Simulation summary

| formula | symmetry | case | method | remark | result |
|---|---|---|---|---|---|
| Mo4TaTi | Cmmm, orthorhombic | neutral Mo-site vacancy (V(Mo)) (site 2 of 2), 36-atom supercell, referenced to the pure elements | SOGGA | doubtful: it includes the strain energy of another functional's geometry | ΔEf 4.18 eV |
| Ga3Ir2Mg3Rh | P-62m, hexagonal | (10-10) face, 6.3 Å thick | LDA | - | work function φ 4.20 eV |
| CaNi4Sn2 | I4/mcm, tetragonal | - | GGA-PBEsol | - | DOS near EF (about ±0.4 eV) 0.668 states/eV per atom |
| Cl2IK | R-3m, rhombohedral | Te atom occupying an I lattice site (Te(I)), 1 out of 7 | SevenNet-0 (machine-learned potential) | - | substitution energy 0.46 eV |
| CdGeAsP | P1 | - | optB88-vdW | doubtful: it includes the strain energy of another functional's geometry | ΔH_mix relative to CdGeP2 (Cm) and CdGeAs2 (Cm) 3.361 meV/atom |
| TaNb3B4 | Pm-3m | - | LAK | doubtful: it includes the strain energy of another functional's geometry | heat of formation -0.65 eV/atom |
| Ag5Mg5Zn2 | C2/m, monoclinic | - | HSE | - | DOS near EF (about ±0.4 eV) 0.253 states/eV per atom |
| Ca2Cl2CuO2 | I4/mmm, tetragonal | (100) face, 5.7 Å thick | GGA-PBEsol | - | DOS near EF (about ±0.2 eV) 0.337 states/eV per atom |
| CdCu2S4Si | Pmn2_1, orthorhombic | Ta atom occupying a Cu lattice site (Ta(Cu)), 1 out of 8 | r²SCAN | - | total spin moment per cell 1.926 μB; maximum site-projected spin moment 0.761 μB |
| LiMgNaTe2 | Cm, monoclinic | - | r²SCAN | - | hole effective mass (harmonic mean over directions) 0.699 mₑ; Voigt–Reuss–Hill shear modulus 13.84 GPa; E_VRH 35.08 GPa; isotropic Poisson ratio (VRH) 0.267; longitudinal sound speed in the polycrystalline material 3.456 km s⁻¹; polycrystalline transverse sound velocity 1.949 km s⁻¹ |
| Ga3InSSe3 | - | neutral antisite Ga on the In sublattice (Ga(In)) in a sheet, 32-atom supercell, referenced to the pure elements | BLYP | doubtful: it includes the strain energy of another functional's geometry | ΔEf -0.47 eV |
| TiP2S6 | R3 | - | PET-MAD-S 1.6+D3(BJ) (machine-learned potential) | - | lowest zone-centre optic mode frequency (negative when imaginary) 109.2 cm⁻¹ |
| Ag4O4STe | P2_13, cubic | C atom occupying a S lattice site (C(S)), 1 out of 4 | HSE | doubtful: it includes the strain energy of another functional's geometry | substitution energy 5.48 eV |
| RbCl2F | Cm | (010) surface, 9.2 Å film | HISS | - | electron affinity (EA) 2.79 eV |
| FK2N2 | C2/m, monoclinic | (010) face, 5.7 Å thick | PET-MAD-S 1.6 (machine-learned potential) | - | surface energy per unit area 0.36 J m-2 |
| MgNi3 | P63/mmc | (0001) surface, 4.1 Å film | r²SCAN | - | surface energy per unit area 1.63 J m-2 |